Q: What does r2SCAN meta-GGA give for V3Co2Ru6Zn in P-3m1, no. 164?
A: The bulk modulus K is 251 GPa.

Task: estimate the r2SCAN meta-GGA result for Co2GeAs in P-6m2, no. 187.
Answer: bulk modulus K 153 GPa

Task: estimate the r2SCAN meta-GGA result for WReN2 in P-3m1, no. 164.
Answer: bulk modulus K 395 GPa

Q: What does r2SCAN+U+rVV10 give for CuSiO3 in Pnma, no. 62?
A: The bulk modulus K is 169 GPa.

Q: What does r2SCAN meta-GGA give for ZnVN2 in I-42d, no. 122?
A: The bulk modulus K is 179 GPa.

Q: What does r2SCAN meta-GGA give for YAl(BO3)2 in P63/m, no. 176?
A: The bulk modulus K is 180 GPa.

Q: What does r2SCAN meta-GGA give for Mn2Al3 in P4132?
A: The bulk modulus K is 85 GPa.

Task: estimate the r2SCAN meta-GGA result for Ba4Zn3Fe2Si3O16 in P21, no. 4.
Answer: bulk modulus K 80 GPa

Q: What does r2SCAN+D4 give for ordered Hf0.5Zr0.5PtGe0.5Si0.5 in P21/m, no. 11?
A: The bulk modulus K is 195 GPa.

Q: What does r2SCAN meta-GGA give for Nb2Si2SbTe in P4mm, no. 99?
A: The bulk modulus K is 117 GPa.

Q: What does r2SCAN+rVV10 give for BaPbSn in P63mc?
A: The bulk modulus K is 34 GPa.

Q: What does r2SCAN+U give for Fe4Si5O5(PO4)(P2O7)5 in P1, no. 1?
A: The bulk modulus K is 51 GPa.

Q: What does r2SCAN meta-GGA give for Ti2FeRh2Sn2 in R3m?
A: The bulk modulus K is 130 GPa.

Task: estimate the r2SCAN+rVV10 result for HoOCl in R-3m, no. 166.
Answer: bulk modulus K 45 GPa

Task: estimate the r2SCAN+U result for CoAl3O6 in R32.
Answer: bulk modulus K 261 GPa

Task: estimate the r2SCAN meta-GGA result for HfZrTi2Mn8 in P3m1.
Answer: bulk modulus K 84 GPa

Q: What does r2SCAN meta-GGA give for La3Ni4 in Cmcm, no. 63?
A: The bulk modulus K is 77 GPa.

Task: estimate the r2SCAN meta-GGA result for NbVO5 in Pmn21, no. 31.
Answer: bulk modulus K 124 GPa

Q: What does r2SCAN meta-GGA give for ThScAu2InSn in P-4m2, no. 115?
A: The bulk modulus K is 96 GPa.

Task: estimate the r2SCAN meta-GGA result for BaCoZnAs2 in I-4m2, no. 119.
Answer: bulk modulus K 55 GPa

Task: estimate the r2SCAN meta-GGA result for K2Gd3YCl8 in P-1, no. 2.
Answer: bulk modulus K 31 GPa

Task: estimate the r2SCAN meta-GGA result for Ti4Mn2InAl in P-4m2.
Answer: bulk modulus K 100 GPa

Q: What does r2SCAN+rVV10 give for NaBa2BiO in P4/mmm, no. 123?
A: The bulk modulus K is 42 GPa.

Task: estimate the r2SCAN meta-GGA result for HfNbC2 in R-3m.
Answer: bulk modulus K 280 GPa